First-principles data

Pb₂HgSn₃Se₆ (space group #12), -3% strain applied along the [010] axis; PBEsol; energy relative to the unstrained cell 2.823 meV/atom; uniaxial stress, positive in tension -1.118 GPa
nickel metasilicate (NiSiO₃) (space group #148), uniaxially strained by -2.25% along [0001], zero transverse strain; rigid-ion Morse (force field); energy relative to the unstrained cell 5.680 meV/atom; uniaxial stress, positive in tension -9.031 GPa